Computed values

AlNO4 (space group P3_121, no. 152), +1.5% shear, axes [0001] and [1-100] by GGA-PBEsol (remark: doubtful) → hole mass (harmonic mean over directions) 5.422 m_e
ZrSn2S6 (space group C2/m, no. 12) by r2SCAN+D3(BJ) → hole mass (harmonic mean over directions) 1.173 m_e
Ag2SiTeO6 (space group R3) by DFT-LDA → hole mass (harmonic mean over directions) 1.718 m_e
In4GaP5 (space group Imm2, no. 44), -1.2% strain applied along the [001] axis by r²SCAN → hole mass (harmonic mean over directions) 0.193 m_e, energy relative to the unstrained cell 0.754 meV/atom, uniaxial stress, positive in tension -0.791 GPa